[HSE06] strontium chloride (No. 62): density = 2.866 g/cm³, mean distance to the nearest neighbour = 2.940 Å, lattice constant a = 10.74 Å, lattice constant b = 4.625 Å, lattice constant c = 7.400 Å, mean distance from Cl to its 3 nearest neighbours = 2.965 Å; vs experiment: SrCl2 (fluorite, Fm-3m): density = 3.052 g/cm³ (300 K, X-ray)